First-principles data

formula, space group, system, functional, remark, result
SnGe4Si, P1, "neutral Sn vacancy (next to 4 Ge), 24-atom cell", HSE06, -, density of states within about 0.4 eV of the Fermi energy 0.111 states/eV per atom
Ag2CuSnS4, "I-4, #82", "As_{S} defect, 6.25% As doping", PBEsol, -, density of states within about 0.4 eV of the Fermi energy 0.488 states/eV per atom
HfZrNb2Si2, "I4mm, #107", "Bi_{Si} defect (next to 4 Hf, 4 Nb and 1 Zr), sublattice concentration 1/10", r²SCAN, -, density of states within about 0.4 eV of the Fermi energy 0.436 states/eV per atom
Nb2Pd9Zn, "P4/mmm, #123", -, PBEsol, "doubtful: the average over energy may be far from the value at the Fermi level itself, and can even change the other way", density of states within about 0.4 eV of the Fermi energy 0.567 states/eV per atom
Ti3Co2Cu3, "P-62m, #189", "Ag_{Cu} defect, sublattice concentration 1/9", r²SCAN+SOC, -, density of states within about 0.4 eV of the Fermi energy 0.621 states/eV per atom
BaPd5, "P6/mmm, #191", "Cu_{Pd} defect (8-fold site), sublattice concentration 1/30", HSE12, -, density of states within about 0.4 eV of the Fermi energy 0.498 states/eV per atom
Y2RhSi2, C2/m, -, TM, -, density of states within about 0.4 eV of the Fermi energy 0.633 states/eV per atom
B2 RhIn, -, "Cr_{Rh} defect, sublattice concentration 1/16", GAM, -, density of states within about 0.4 eV of the Fermi energy 0.505 states/eV per atom; spin polarization near EF 3.02 %; cell spin magnetic moment 2.806 Bohr magnetons; maximum site-projected spin moment 3.519 Bohr magnetons
MgRuCoSi, "F-43m, #216", "neutral Ru_{Co} defect, cell size N_atoms = 32", SOGGA, -, density of states within about 0.4 eV of the Fermi energy 0.692 states/eV per atom
BaMg2Ga6, Immm, "Zn substituting for Ga (3-fold site), 1 in 24", r²SCAN, -, density of states within about 0.4 eV of the Fermi energy 0.308 states/eV per atom
Pt9AuCu2, P4/mmm, -, HISS, -, density of states within about 0.4 eV of the Fermi energy 0.560 states/eV per atom
Co8Ni, I4/mmm, "neutral Ni-on-Co antisite (next to 11 Co and 1 Ni), 27-atom cell", WC, -, density of states within about 0.4 eV of the Fermi energy 1.158 states/eV per atom; spin polarization near EF -66.32 %; cell spin magnetic moment 40.63 Bohr magnetons; maximum site-projected spin moment 1.729 Bohr magnetons
ZrNbB2, Amm2, -, HISS, -, density of states within about 0.4 eV of the Fermi energy 0.267 states/eV per atom
Mg4ZrNb3N8, R-3m, "Pb substituting for Nb, 1 in 6", SG4, -, density of states within about 0.4 eV of the Fermi energy 0.280 states/eV per atom
Sc2SnN, "P6_3/mmc, #194", -, r²SCAN, -, density of states within about 0.4 eV of the Fermi energy 0.334 states/eV per atom
CV2, "P-3m1, #164", -, WC, -, density of states within about 0.4 eV of the Fermi energy 0.647 states/eV per atom